## Ir(CO)$_{2}$ on Ir(100)
rev-vdW-DF2 results
adsorbate net charge from Bader charge analysis: 0.03 e
work-function difference between the surface with and without the adsorbate, one adsorbate per 1.19 nm²: 0.06 eV
top harmonic vibrational frequency of the adsorbed species: 2012 cm-1

## CH$_{3}$CH(CH$_{3}$)OH on the (111) surface of rhodium precovered with 6.0 chlorine atoms per nm², 1.01 nm² cell
rev-vdW-DF2 results
adsorbate net charge from Bader charge analysis: 0.09 e
work function shift upon adsorption: -0.65 eV
top harmonic vibrational frequency of the adsorbed species: 3531 cm-1

## CH$_{3}$CHI on CH$_{3}$-precovered Ru(0001) (5.9 CH$_{3}$/nm²), 1.02 nm² cell
rev-vdW-DF2 results
remark: an adsorbed state may be short-lived
adsorbate net charge from Bader charge analysis: -0.14 e
work function shift upon adsorption: 0.03 eV
top harmonic vibrational frequency of the adsorbed species: 3020 cm-1

## Al(CH$_{3}$)$_{3}$ on Mo(110) in the presence of preadsorbed acac (2.3 ligands/nm²), 1.75 nm² cell, acac: acetylacetonate
rev-vdW-DF2 results
remark: the layer has a lower arrangement that the search missed
adsorbate net charge from Bader charge analysis: -0.33 e
work function shift upon adsorption: -0.02 eV
top harmonic vibrational frequency of the adsorbed species: 3028 cm-1